DFT results

TiAl(001) (P4/mmm) contact to GaN(100) (F-43m) / r2SCAN+rVV10 with HSE06 band edges (remark: this method failed a lab check: a barrier's change between two metals on one substrate) / electron injection barrier 1.01 eV / hole injection barrier 1.99 eV
TaS2(0001) (P63/mmc) contact to PbTiO3(100) (P4mm) / r2SCAN+rVV10 with HSE06 band edges (remark: this method failed a lab check: a barrier's change between two metals on one substrate) / electron injection barrier 2.59 eV / hole injection barrier 0.272 eV
Ni(111) on CaSnO3(001) (orthorhombic perovskite structure) / r2SCAN+rVV10 with HSE06 band edges / electron injection barrier 0.607 eV
I4/mcm Co2B(211) on R-3m KLaO2(10-14) / r2SCAN+rVV10 with HSE06 band edges (remark: this method failed a lab check: a barrier's change between two metals on one substrate) / electron injection barrier 1.85 eV / hole injection barrier 3.28 eV